cubic MgTaPt$_{2}$ in Fm$\bar{3}$m by DFT-PBEsol (remark: without LO-TO splitting) => ω$_{max}$(Γ) 288 cm-1
SnGe2SSe2 in P3m1 by DFT-PBEsol (remark: without LO-TO splitting) => ω$_{max}$(Γ) 240 cm-1
monoclinic La$_{3}$Sn$_{4}$Ge$_{2}$ in C2/m by MACE-MPA-0 (machine-learned potential) (remark: without LO-TO splitting) => ω$_{max}$(Γ) 146 cm-1
rhombohedral Ni$_{3}$In$_{2}$Sn$_{3}$ in R$\bar{3}$m by DFT (LDA) (remark: without LO-TO splitting) => ω$_{max}$(Γ) 276 cm-1
CsZn2I5 in C2 by HSE12+SOC (remark: without LO-TO splitting) => ω$_{max}$(Γ) 206 cm-1
In4GaB2As7 in Imm2 by MACE-MPA-0 (machine-learned potential) (remark: without LO-TO splitting) => ω$_{max}$(Γ) 434 cm-1
CaPt2ZnGe in P4/nmm by DFT-PBEsol (remark: without LO-TO splitting) => ω$_{max}$(Γ) 261 cm-1
Hf8Ru3Zn in P4/mmm by MACE-MPA-0 (machine-learned potential) (remark: without LO-TO splitting) => ω$_{max}$(Γ) 167 cm-1